Computed values

Compound; Symmetry; System; Method; Remark; Result
Si-H scission by NH3 (aq., SiH(SiH3)2-H cluster for Si); -; 3 more waters included explicitly, 1 mol dm⁻³ etchant, proceeds directly with no adduct; DLPNO-CCSD(T)/CBS//B3LYP-D4 plus ωB97M-V/SMD solvation; "this method missed its lab check; in ωB97M-V/SMD it lies below a neighboring minimum, so is no barrier from that side"; Gibbs free energy of the second transition state (H transfer) relative to the separated reactants at 25 °C 161.6 kJ mol⁻¹
cadmium(II) telluride; F-43m; under uniaxial tension along [110], all other stress components relaxed; r2SCAN meta-GGA; -; frequency of the softest non-translational phonon mode in a small supercell under 20% tensile strain (negative values denote imaginary modes) 0.74 THz
Ti-alloyed polar Pca2₁ Hf0.5Zr0.5O2 with Ti on 6.25% of cation sites; -; single-domain (001) epitaxial film at +3% in-plane biaxial strain, single Hf15Zr15Ti2O64 SQS, 1 ∥ long axis, 3 ∥ polarization defined relative to the fluorite phase; DFT-LDA; not checked against measurements; "stiffness coefficient C44 80 GPa; stiffness coefficient C55 55 GPa; stiffness coefficient C66 94 GPa"
amorphous carbon-doped silicon oxide (SiCOH) with a methyl/Si molar ratio of unity (represented by Si22C22O33H66); -; one H2O molecule, single-cell bottleneck, center-to-nearest-atom distance 1.41 Å in the pristine glass, closest approach 2.10 Å between H and O; PBE0-D3(BJ) on r²SCAN+rVV10 geometries; "not checked against measurements; the glass is a bond-switching model"; "permeation energy barrier ΔE_perm (top of the easiest pathway through the glass, with the free gas as zero) 0.13 eV; overall diffusion barrier along the optimal minimum-energy path (MEP) through the glass, referenced to the lowest-energy site 0.54 eV"
the reaction CH3NH2* → CH3* + NH2* on Mo/N-terminated β-Mo2N(001); -; -; r²SCAN+rVV10//rev-vdW-DF2; the same calculation in rev-vdW-DF2 missed its lab check; "forward barrier E_a,fwd, referenced to the adsorbed reactant 2.25 eV; transition-state energy relative to the gas-phase reactant 0.68 eV"
a-In–Ga–Zn–O with cation ratio In:Ga:Zn = 1:3:2; -; "O atom (bonded to 1 In, 1 Ga and 1 Zn; 2.92 Å from the defect) at an O vacancy (charge +2; the missing O was bonded to 2 In, 1 Ga and 1 Zn; nearest metals In at 2.1 Å, Ga at 2.2 Å, Zn at 2.5 Å, Zn at 3.6 Å and In at 3.6 Å)"; r2SCAN meta-GGA; "such values missed their lab check; a learned potential made the glass"; "¹⁷O quadrupolar coupling constant C_Q 3.77 MHz; asymmetry parameter η of the electric field gradient tensor 0.39"
amorphous InGaZnO4 (cooled at 3 K/ps); -; "Zn atom (bonded to 4 O; 3.79 Å from the defect) at an O vacancy (charge +2; the missing O was bonded to 3 Ga; nearest metals Ga at 1.7 Å, Ga at 2.1 Å, Ga at 2.7 Å, Ga at 2.7 Å and In at 3.3 Å)"; r2SCAN meta-GGA; "not checked against measurements; a learned potential made the glass; includes a lasting rearrangement of the glass; without the cell's charged background, about 0.2 eV higher per unit of positive charge; with the core hole its sign may differ"; "Zn 1s binding energy shift in the initial-state approximation, relative to the Zn mean in the pristine film -0.12 eV; initial-state zinc 1s core-electron binding energy minus that of the same atom without the defect 0.07 eV"
gas-phase dissociative ionization e⁻ + GeH3(NEtMe) → GeH3 + NEtMe⁺ (rearranged) + 2 e⁻; -; -; PBE0-D3(BJ)//ωB97X-D3(BJ); not checked against measurements; 0 K thermochemical threshold energy 8.11 eV
Ru substituting for one Ti atom 2.8 Å beneath the Si/Ti-terminated (131) surface of C54 TiSi2; -; indexed with a < b < c; r²SCAN+rVV10 on rescaled rev-vdW-DF2 geometries; the same calculation in rev-vdW-DF2 missed its lab check on pure metals; "substitutional formation energy E_form (Ru supplied by solid ruthenium, Ti removed to solid titanium) 0.56 eV; segregation energy relative to the equivalent site 4.6 Å below the surface (negative if this site is favored) 0.25 eV"
zinc-blende Si0.5Ge0.5; -; vacancy on the Si sublattice (V_Si), ordered alloy, total magnetic moment 3 μB for q = -1 and 2 μB for q = -2; r²SCAN + one-dimensional multiphonon theory with HSE06 coupling; "the spin is unsure; such values missed their lab check badly, and real capture can be far faster"; direct multiphonon-emission cross section for conduction-band electron capture at 300 K, q = -1 2.1e-16 cm²
single gas-phase pair of neutral Cr and Fe atoms; -; lowest-energy state found, separate α and β spatial orbitals; scalar-relativistic r²SCAN; -; "mean-square total spin ⟨S²⟩ at a distance of 0.5 Å 2.01; mean-square total spin ⟨S²⟩ at a distance of 0.6 Å 2.01; mean-square total spin ⟨S²⟩ at a distance of 0.7 Å 2.02; mean-square total spin ⟨S²⟩ at a distance of 0.8 Å 2.02; mean-square total spin ⟨S²⟩ at a distance of 0.9 Å 2.02; mean-square total spin ⟨S²⟩ at a distance of 1 Å 2.02"
clean silicon (001) 2×1 surface under an equibiaxial in-plane strain of −1.5%; -; "reaction P (second layer) + Si (top layer) → P (top layer) + Si (second layer) (direct exchange between the top two layers; the two bonded atoms swap places directly, with no adatom or vacancy to help), lateral cell area of 2.29 nm²"; rev-vdW-DF2//r²SCAN+rVV10; not checked against measurements; "energy of the products relative to the reactants -0.57 eV; ΔE_r (product at best site found) -0.62 eV"